Simulation summary

[PBEsol on HSE06 geometries] boron nitride [F-43m], vacancy–vacancy complex (VB–VN), charge -1, spin 1/2, about Cs symmetry, nucleus: B with 4 N at 1.51 to 1.59 Å, 1.51 Å from the atom with the most spin: a_iso(¹¹B) = -11.0 MHz, axial part b of the boron-11 hyperfine tensor (where A∥ = a + 2b) = 1.86 MHz, nuclear quadrupole coupling constant of ¹¹B = 0.51 MHz, net spin within the atom's Voronoi cell = -0.002 electrons